Q: What does PBE0-D3(BJ)//ωB97X-D3(BJ) give for the gas-phase reaction Ru(C2H5)Cp(CO)2 + SiH(OSiH3)3 → RuHCp(CO)2 + Si(OSiH3)3(CH2CH3) (second reactant: a molecular model of a hydride; surface modeled: silica) (remark: not checked against measurements; DFT didn't confirm the whole path; part of the path wasn't followed, so the barrier may be higher)?
A: The enthalpy of activation at 298 K measured from the separated reactants along the singlet path is 163.8 kJ/mol.

Q: What does r2SCAN+rVV10 give for hydroxylated m-HfO2(001) (7.6 bridging OH/nm²) after adsorption of 7.6 HF/nm² (1.05 nm² cell) (remark: a rebuilt layer, which a real surface needn't reach; from a provisional projection)?
A: The pre-modification mean ICOHP of the back bonds to O that survive, at surface Hf that becomes bonded to 1 added F is -4.55 eV and the final-state average ICOHP of the unbroken back bonds to O of surface Hf atoms having 1 added F neighbors is -4.20 eV.